Simulation summary

At the r2SCAN+rVV10 level, GeBPO5 (space group P21/c) shows a density of 3.47 g/cm³, an energy above competing phases of 65 meV/atom and a cohesive energy of 5.70 eV/atom.
According to DFT-r2SCAN, TiW3N4 (space group Pm-3m) has a density of 13.57 g/cm³, an energy above competing phases of 539 meV/atom and a states at Fermi level of 0.58 per eV per atom.